Simulation summary

According to HSE06, a vanadium atom occupying a Ti lattice site (next to 8 Al, 1 Ta and 3 Ti) in Ti-Ta-Al compound Ti₅TaAl₆ (space group Cmmm) (1 in 15) has a substitution energy E_sub of 0.31 eV.